Computed values

r2SCAN+U run on cobalt(II) metavanadate (CoV2O6) [C2/c, No. 15] finished: energy above the hull (EAH) = 0.0 meV/atom, ρ = 3.56 g/cm³
r2SCAN run on Ba2LaNbO6 [Fm-3m] finished: calculated direct band gap = 3.62 eV
r2SCAN run on LaMgIn2 [Cmcm, No. 63] finished: formation energy per atom = -0.51 eV per atom
r2SCAN + spin-orbit coupling run on SrSe [P63/mmc] finished: valence-band spin-splitting energy = 0.00 meV, spin-splitting coefficient α_VB = 0.00 eV Å, conduction-band spin splitting = 0.00 meV, conduction-band spin-splitting coefficient α = 0.00 eV Å
r2SCAN+U run on CoPO4 [Pc] finished: 3d orbital population per Co atom (occupied states) = 6.8, barycentre of the filled part of the Co 3d band referenced to the valence band edge E_v = -4.52 eV, 3p orbital population per P atom (occupied states) = 1.0, barycentre of the filled part of the P 3p band referenced to the valence band edge E_v = -5.20 eV, 2p orbital population per O atom (occupied states) = 5.1, barycentre of the filled part of the O 2p band referenced to the valence band edge E_v = -3.00 eV
r2SCAN+U run on Rb2InWF6 [Fm-3m, No. 225] finished: net magnetization = 0.00 Bohr magnetons per atom
r2SCAN+rVV10 run on KNa2BiCl6 [R3, No. 146] finished: energy above the hull (EAH) = 23 meV/atom, cohesive energy = 3.18 eV per atom, ρ = 3.01 g/cm³, E_form (SOC) = -1.771 eV per atom
r2SCAN run on Ti3Pt5 [Ibam, No. 72] finished: formation energy per atom = -1.02 eV per atom
r2SCAN+rVV10 run on C6H16Br4N2Pb [P2_1/c, No. 14] finished: pressure coefficient of the band gap dE_g/dP = -43.7 meV/GPa, calculated hydrostatic deformation potential of the gap (dE_g/dlnV) = 0.62 eV, calculated logarithmic volume derivative of the minimum direct bandgap = 0.62 eV, K = 14.2 GPa
r2SCAN run on Ba3In2Sn2 [C2/m, No. 12] finished: spectral reflectance R(λ) at 450 nm = 42 %, spectral reflectance R(λ) at 550 nm = 45 %, spectral reflectance R(λ) at 633 nm = 40 %, spectral reflectance R(λ) at 650 nm = 40 %
r2SCAN run on Ca2AlTaO6 [P4mm, No. 99] finished: energy above the hull (EAH) = 105 meV/atom, cohesive energy = 6.54 eV per atom, ρ = 5.59 g/cm³, E_form (SOC) = -3.259 eV per atom
r2SCAN run on Sr2RhCu3 [Fmmm, No. 69] finished: zz component of the Rh electric-field-gradient tensor in its principal axis system = -2.26 ×10²¹ V/m², Rh quadrupolar asymmetry parameter η_Q = 0.16